DFT results

Mo on Ta's site in B-Ta2O5 in C2/c was studied in DD-RSH-CAM, where its distance from the Mo atom to its nearest neighbour, O (charge +1) equals 1.70 Å, its displacement of the Mo atom from the lattice site (charge +1) equals 0.03 Å, its distance from the Mo atom to its nearest neighbour, O (charge 0) equals 1.70 Å, its displacement of the Mo atom from the lattice site (charge 0) equals 0.05 Å, its distance from the Mo atom to its nearest neighbour, O (charge -1) equals 1.84 Å and its displacement of the Mo atom from the lattice site (charge -1) equals 0.09 Å.